With r2SCAN+SOC, we obtain for InSnIBr2 [C2/m] an energy of mixing from InSnI3 and InSnBr3 in the C2/m structure of 2.074 meV/atom.